DFT results

SiO₂(101) (α-cristobalite, 4.9 single silanols/nm²), band of the O-H stretch of weakly hydrogen-bonded OH bonded to Si (one mode per cell) at the reacting site after the step O-Ru(C5H5)(CO)2* + H2O → O-Ru(OH)(CO)2* + CpH (earlier: RuCpEt(CO)2 binds at O-H and loses Et as C2H6), 1.6 nm² cell; rev-vdW-DF2 (remark: not checked against measurements; the product may have lower forms); infrared intensity (per cell, field normal to the surface) 10 km/mol